When an N atom (in C4H12NSi; bonded to 2 C and Si, and to Al of the surface) of reacted SiMe2(NMe2)2 (split into C4H12NSi (on Al and O) and C2H6N (on Al)) on pristine (0001) facet of α-phase Al2O3 (surface coverage 0.73 nm⁻²) is calculated with r2SCAN+rVV10 (remark: other products may be lower), the bond length N-C is 1.49 Å, the bond length N-Si is 1.88 Å, the bond length N-Al (to the surface) is 1.92 Å and the height above the adsorbate-free surface's top heavy atom is 2.1 Å. When atomic Cl adsorbed on a free monolayer of h-BN (coverage of 0.74 nm⁻²) is calculated with ωB97M-V//r2SCAN+rVV10 (remark: not checked against measurements), the adsorption energy (negative if bound) is -0.37 eV and the adsorption energy (against half a free Cl2 molecule) is 0.88 eV. We ran HSE06 on r2SCAN geometries on a Zn atom (bonded to 4 O; 3.75 Å from the defect) at an O vacancy holding one H (charge -1; as H on metal; the missing O was bonded to 3 In; nearest metals In at 2.0 Å, In at 2.0 Å, In at 2.2 Å, In at 3.3 Å and In at 3.8 Å) in amorphous ternary oxide containing indium and zinc in a mole ratio of 2 to 1 (remark: such values missed their lab check; a learned potential made the glass; the structure isn't a minimum in HSE06; it may ionize in a larger cell; metals trap two of the electrons, and in HSE06 such forms are almost never as stable as charge +1; includes a lasting rearrangement of the glass; the sign means little, as η is near 1) and found that its quadrupole coupling C_Q of ⁶⁷Zn is 18.3 MHz. When the reaction EtOH → OEt* + H* (by O-H scission; EtOH = ethanol) on hydroxylated (-111) surface of monoclinic ZrO2, with 4.5 bridging OH groups per nm² (A = 1.33 nm², P = 10 Pa) is calculated with transition-state theory on r2SCAN+rVV10 (remark: this method missed its lab check on sticking probabilities; a lower path may exist; includes a rearrangement of the surface; with estimated vibrations), the log10 of the prefactor of the reaction from the adsorbed state in s⁻¹ (250 °C) is 13.9 and the log10 of the rate constant of the reaction from the adsorbed state in s⁻¹ (250 °C) is 8.4. We ran r2SCAN+rVV10 on a short-circuited Pt(001)/BaTiO3(001)/Pt(001) capacitor with a tetragonal P4mm film (13 cation planes thick, ending in BaO, fcc Pt strained to fit the film, abrupt single-domain model, planes counted from the interface that the polarization points away from) (remark: not checked against measurements) and found that its out-of-plane polar cation-anion offset in cation plane 13 is 0.19 Å. When a Zn atom (bonded to 4 O; 3.71 Å from the defect) at interstitial H (charge +1; as a hydroxyl; nearest metals Ga at 2.3 Å, Zn at 2.6 Å, Ga at 2.7 Å, Zn at 2.9 Å and Zn at 3.1 Å) in amorphous ternary oxide containing gallium and zinc in a mole ratio of 1 to 5 is calculated with r2SCAN (remark: not checked against measurements; a learned potential made the glass; without the cell's charged background, about 0.2 eV higher per unit of positive charge; with the core hole its sign may differ), the initial-state Zn 1s binding-energy shift (relative to its element's mean in the defect-free film) is -0.16 eV and the initial-state Zn 1s binding-energy shift (relative to the same atom without the defect) is -0.07 eV. When a missing zirconium atom in ordered Hf0.5Zr0.5O2 (Pc) (defect with net charge -4 in the polar orthorhombic polymorph, (001) planes occupied alternately by hafnium and zirconium) is calculated with r2SCAN (remark: such values missed their lab check), the initial-state O 1s binding-energy shift from the perfect crystal (one atom 2.2 Å from the defect's centre) is -1.33 eV, the initial-state O 1s binding-energy shift from the perfect crystal (one atom 2.3 Å from the defect's centre, the lower in value of 2 sorts there) is -1.32 eV, the initial-state O 1s binding-energy shift from the perfect crystal (one atom 2.3 Å from the defect's centre, the higher in value of 2 sorts there) is -1.14 eV, the initial-state O 1s binding-energy shift from the perfect crystal (one atom 2.4 Å from the defect's centre, the lower in value of 2 sorts there) is -1.26 eV, the initial-state O 1s binding-energy shift from the perfect crystal (one atom 2.4 Å from the defect's centre, the higher in value of 2 sorts there) is -1.16 eV and the initial-state O 1s binding-energy shift from the perfect crystal (one atom 2.5 Å from the defect's centre, the lower in value of 2 sorts there) is -1.22 eV. We ran rev-vdW-DF2 on the reaction SiH3N(CH3)2* → N(CH3)2* + SiH3* on Si-terminated IrSi(011) (axes b < a < c) precovered with 3.8 PF3 per nm² (lateral cell area: 1.57 nm²) (remark: this method missed its lab check on clean surfaces' barriers; only an estimate, as no saddle converged; the clean surface's value is doubtful; it binds differently on the clean surface) and found that its energy of the transition state less that on the clean surface, both relative to the gas is 2.03 eV. When h-BN-like AlN with 16.7% Yb substitution on the cation sublattice, layers constrained to be planar (σ = 0, single SQS configuration, Al40Yb8N48) is calculated with LDA (remark: not checked against measurements), the energy relative to the wurtzite phase is 170.1 meV per formula unit. We ran r2SCAN on an interstitial O2 molecule in amorphous In-Zn oxide (In:Zn = 5:1) (charge 0, as a triplet O2 molecule, with O bonded to no metal, and O bonded to no metal) (remark: a learned potential made the glass) and found that its O-O bond length is 1.210 Å, its highest harmonic wavenumber of the defect's atoms, with the host held is 1524 cm-1 and its mean Bader charge of that O is -0.07 e. We ran rev-vdW-DF2 on the reaction Mo((CH3)3CN)2Cl* → Mo((CH3)3CN)2* + Cl* on Mo(110) (remark: this method missed its lab check; the barrier may be too low, as DFT didn't follow the whole path) and found that its activation barrier from the adsorbed reactant is 0.18 eV. When the (211) facet of Cu (copper) (Fm-3m) (15.3 Å thick slab, relaxed (1×1) surface, cleaved between atomic layers 0.73 Å apart, Cu atom 0.63 Å below the topmost atom) is calculated with r2SCAN, the outward displacement from the bulk site is -0.03 Å, the lateral displacement from the bulk site is 0.01 Å, the Bader charge is -0.01 e and the shortest Cu-Cu distance is 2.47 Å. We ran DD-r2SCAN on the hydrogen–carbon complex (H_i–C_Ge) in Ge (germanium) (net magnetization 1 μB (q = 0), 0 μB (q = -1), metastable geometry for q = -1) (remark: such values missed their lab check) and found that its relaxation energy (charge 0, from the geometry of charge -1) is 0.25 eV, its Huang Rhys factor (charge 0, from the geometry of charge -1) is 19, its effective phonon energy (charge 0, along the 0/-1 configuration coordinate) is 13 meV, its relaxation energy (charge -1, from the geometry of charge 0) is 0.18 eV, its Huang Rhys factor (charge -1, from the geometry of charge 0) is 14 and its effective phonon energy (charge -1, along the 0/-1 configuration coordinate) is 13 meV. We ran CCSD(T)//ωB97X-D3(BJ) on the gas-phase dissociative ionization e⁻ + RhH2Cl → RhHCl + H⁺ + 2 e⁻ (remark: not checked against measurements; a species has a lower, rearranged form) and found that its thermochemical threshold energy at 0 K is 16.41 eV. When O2(ads) → 2 O(ads) on Ru(0001) covered with 2.9 C2H5 nm⁻² (lateral cell area: 1.02 nm²) is calculated with harmonic transition-state theory on rev-vdW-DF2 (remark: this method missed its lab check on clean surfaces' barriers; an adsorbed state may be short-lived; it may split as it lands; the layer rearranges into a higher form than its reference, and a lower one may exist; the search may have missed a lower arrangement of the layer; no saddle, as the path falls straight to the products), the log10 of the forward rate constant in s⁻¹ (200 °C) is 11.1, the log10 of the forward rate constant in s⁻¹ (300 °C) is 11.6 and the log10 of the forward rate constant in s⁻¹ (400 °C) is 11.8. We ran harmonic transition-state theory on optB88-vdW//rev-vdW-DF2 on the splitting of adsorbed SiH4 into adsorbed SiH3 and one hydrogen adatom on Si-terminated CoSi2(111) with silicon predeposited at an areal density of 16.1 atoms/nm² (lateral cell area: 1.12 nm²) (remark: the same calculation in rev-vdW-DF2 missed its lab check on clean surfaces' barriers) and found that its log10 of the forward rate constant in s⁻¹ (200 °C) is 4.8, its log10 of the forward rate constant in s⁻¹ (300 °C) is 5.9, its log10 of the forward rate constant in s⁻¹ (400 °C) is 6.7, its log10 of the backward rate constant in s⁻¹ (300 °C, per site at unit coverages) is -0.8 and its log10 of the reaction probability per collision from the gas (300 °C) is -5.7.